monoclinic ordered LiSrAs0.75P0.25 in Pm; BEEF-vdW; reciprocal of the direction-averaged inverse hole effective mass 0.334 m0
rhombohedral BrH2La in R-3m, [11-20]–[0001] shear strain: +0.75%; vdW-DF; reciprocal of the direction-averaged inverse hole effective mass 0.629 m0
SnPS3 in R-3; rev-vdW-DF2; reciprocal of the direction-averaged inverse hole effective mass 0.706 m0
tetragonal O3W in P-42_1m, +0.5% biaxial strain parallel to (110); PBEsol (remark: doubtful); reciprocal of the direction-averaged inverse hole effective mass 1.675 m0
monoclinic Cd2PbSe4Zn in Cm; PBEsol; reciprocal of the direction-averaged inverse hole effective mass 0.636 m0; energy relative to the Pm ordering with 62% unlike pairs -6.788 meV/atom
rhombohedral Cd4PbSe5 in R3m, lattice parameters set to PbCd4S5 values; r2SCAN; reciprocal of the direction-averaged inverse hole effective mass 0.728 m0
monoclinic Fe3HfSb2Ti in Cm, Cm ordering; PBEsol; reciprocal of the direction-averaged inverse hole effective mass 0.623 m0; energy per atom referenced to the R3m atomic arrangement 10.68 meV/atom
rhombohedral AtCN in R3m; LDA (remark: doubtful); reciprocal of the direction-averaged inverse hole effective mass 1.114 m0
triclinic C7H6N4O in P-1; rVV10 (remark: doubtful: the cell isn't fully relaxed); reciprocal of the direction-averaged inverse hole effective mass 4.315 m0
Sr2YInTe4 in P2/m; mBEEF; reciprocal of the direction-averaged inverse hole effective mass 0.395 m0
orthorhombic Cl2HNa in Pnnm, uniaxial strain ε = +3% along [010]; PBEsol; reciprocal of the direction-averaged inverse hole effective mass 1.317 m0; ΔE vs. the undeformed cell 1.024 meV/atom; σ_uniaxial (tensile > 0) 0.575 GPa
In6AsN5 in P31m; TASK; reciprocal of the direction-averaged inverse hole effective mass 0.132 m0
monoclinic Ag2CdS3SiTe in Cm, +2.4% equibiaxial strain in (001), other strain components zero; r2SCAN; reciprocal of the direction-averaged inverse hole effective mass 0.835 m0; ΔE vs. the undeformed cell 8.905 meV/atom; mean biaxial stress (tension positive) 2.462 GPa
tetragonal Ca2GaO6Ta in I4/m; WC (remark: doubtful); reciprocal of the direction-averaged inverse hole effective mass 2.280 m0
CaSi4O4 in I41/amd; PBEsol; reciprocal of the direction-averaged inverse hole effective mass 0.838 m0
hexagonal GaInS3 in P6_1; PBEsol; reciprocal of the direction-averaged inverse hole effective mass 1.904 m0
In2Al3N5 in C2/m; r2SCAN; reciprocal of the direction-averaged inverse hole effective mass 0.603 m0
CsRbMgI4 in Cmcm; r2SCAN (remark: doubtful); reciprocal of the direction-averaged inverse hole effective mass 1.165 m0
demicheleite-(Br) (BiBrS) in Pnma, +1.2% biaxial strain parallel to (010); GLLB-SC; reciprocal of the direction-averaged inverse hole effective mass 0.997 m0
monoclinic C3H6O in P2_1/c; r2SCAN+D3(BJ) (remark: doubtful); reciprocal of the direction-averaged inverse hole effective mass 6.061 m0
monoclinic Pb5SrTe6 in C2/m, +3% biaxial strain parallel to (001); PBEsol; reciprocal of the direction-averaged inverse hole effective mass 0.216 m0; ΔE vs. the undeformed cell 9.941 meV/atom; mean biaxial stress (tension positive) 1.540 GPa
monoclinic ordered Rb0.4Na0.6Br in C2/m, uniaxial strain ε = +0.5% along [001]; r2SCAN; reciprocal of the direction-averaged inverse hole effective mass 1.398 m0; ΔE vs. the undeformed cell 0.046 meV/atom; σ_uniaxial (tensile > 0) 0.118 GPa
Ga2Al3BAs6 in Cm, +2.4% biaxial strain in the (010) plane; PBEsol; reciprocal of the direction-averaged inverse hole effective mass 0.126 m0; ΔE vs. the undeformed cell 12.53 meV/atom; mean biaxial stress (tension positive) 3.861 GPa
trigonal ordered Ga0.5Al0.5P in P3m1; r2SCAN+SOC; reciprocal of the direction-averaged inverse hole effective mass 0.396 m0
monoclinic OS2Sb2 in C2/m; LDA; reciprocal of the direction-averaged inverse hole effective mass 1.579 m0
monoclinic B3FMg5O9 in Cm; PBEsol (remark: doubtful); reciprocal of the direction-averaged inverse hole effective mass 4.105 m0
C6H4FNO in P21; rVV10 (remark: doubtful); reciprocal of the direction-averaged inverse hole effective mass 2.289 m0
triclinic Cl10H6Pb4Si4 in P-1, uniaxial strain ε = -2.4% along [100]; rVV10 (remark: doubtful); reciprocal of the direction-averaged inverse hole effective mass 4.305 m0
triclinic Al2C6Cl10N2S4 in P-1, P = 2 GPa; PBEsol+D3(BJ); reciprocal of the direction-averaged inverse hole effective mass 3.116 m0
tetragonal LiNaO4W in I-4; HSE06 (remark: doubtful); reciprocal of the direction-averaged inverse hole effective mass 6.641 m0
RbZn2I5 in C2; TASK; reciprocal of the direction-averaged inverse hole effective mass 1.341 m0
Ag2ScTlS4 in I-4; PBEsol; reciprocal of the direction-averaged inverse hole effective mass 1.808 m0